Calculated properties

LiRhPtBi (F-43m), at 9 gigapascals | rSCAN (remark: doubtful: the average over energy may be far from the value at the Fermi level itself, and can even change the other way) | density of states within about 0.2 eV of the Fermi level 0.819 states/eV per atom
AgCuSn8 (C222) | GGA-PBEsol | density of states within about 0.2 eV of the Fermi level 0.471 states/eV per atom
Co2OS (P-6m2) | BLYP (remark: doubtful) | density of states within about 0.2 eV of the Fermi level 0.812 states/eV per atom
ordered ReS0.5Se1.5 (P3m1) | rev-vdW-DF2 | density of states within about 0.2 eV of the Fermi level 0.720 states/eV per atom